Computed values

We ran r2SCAN+rVV10 on the (10-14) surface of CaGaSn [P63/mmc] and found that its surface formation energy is 0.79 J m-2. We ran r2SCAN on the (012) surface of TiVW2 [Immm] and found that its surface formation energy is 3.05 J m-2. When a (100) slab of BiNb2O6F [Imma] is calculated with r2SCAN (remark: perhaps lowered by a distortion), the surface formation energy is 0.70 J m-2. We ran r2SCAN on a (041) slab of YVB4 [Pbam] and found that its surface formation energy is 2.53 J m-2. We ran r2SCAN+rVV10 on a (102) slab of La3Sb2S [Fddd] and found that its surface formation energy is 0.83 J m-2. We ran r2SCAN on a (103) slab of LaIr2Al2 [P4/nmm] and found that its surface formation energy is 1.55 J m-2. When a (130) slab of Sc6Ni2Pd [Immm] (nonmagnetic calculation) is calculated with r2SCAN, the surface formation energy is 1.42 J m-2. When a (001) slab of Sc2CoCuSn2 [Pmc21] (nonmagnetic calculation) is calculated with PBEsol, the surface formation energy is 1.44 J m-2. We ran r2SCAN+rVV10 on the (0001) surface of Dy2GeCl2 [R-3m] and found that its surface formation energy is 0.11 J m-2. We ran r2SCAN on a (101) slab of Ca4Au5Ge3 [Cm] and found that its surface formation energy is 1.01 J m-2. We ran r2SCAN+U on the (010) surface of LiWP2O7 [C2] (remark: may be polar) and found that its surface formation energy is 1.13 J m-2. When a (10-11) slab of Ba2Au7In12 [P-6] is calculated with r2SCAN, the surface formation energy is 0.61 J m-2. We ran r2SCAN on a (21-30) slab of Ca3ZnO4 [P63mc] and found that its surface formation energy is 0.54 J m-2. When a (20-21) slab of ThRhSn [P-62m] is calculated with r2SCAN, the surface formation energy is 1.27 J m-2. When a (103) slab of Cd2SeS [I-42d] is calculated with r2SCAN+rVV10, the surface formation energy is 0.70 J m-2. We ran r2SCAN+rVV10 on the (010) surface of Hg8Bi [P-1] and found that its surface formation energy is 0.53 J m-2. When a (111) slab of Ba5Nb2O9(O2) [C2/c] is calculated with r2SCAN+rVV10, the surface formation energy is 1.01 J m-2. When a (110) slab of BaCuSn2 [Cmcm] is calculated with PBEsol, the surface formation energy is 0.66 J m-2. When a (001) slab of CsAs2Te4 [P1] is calculated with r2SCAN+rVV10, the surface formation energy is 0.20 J m-2. When the (02-21) surface of Nb4Ru [R-3m] is calculated with r2SCAN, the surface formation energy is 2.72 J m-2. When the (20-1) surface of RuGe2 [C2/m] is calculated with r2SCAN, the surface formation energy is 1.10 J m-2. We ran r2SCAN+rVV10 on a (121) slab of olivine-type Mg2GeS4 and found that its surface formation energy is 0.66 J m-2. When a (01-12) slab of Bi2CuFeO6 [R3] is calculated with r2SCAN+U, the surface formation energy is 0.67 J m-2. We ran r2SCAN+rVV10 on the (10-11) surface of Ca3Ga2O6 [R-3m] and found that its surface formation energy is 0.96 J m-2.